MnInI3(001) slab (C2/m), thickness t = 10.6 Å | optB88-vdW (remark: not the ground state) | largest spin moment on one atom: 4.368 μB
TaLa2NaO6 (R3), neutral antisite Na on the La sublattice (site 1 of 2), supercell size: 30 atoms | vdW-DF-cx (remark: doubtful: the cell, or its vacuum, may be too small for this result) | largest spin moment on one atom: 0.694 μB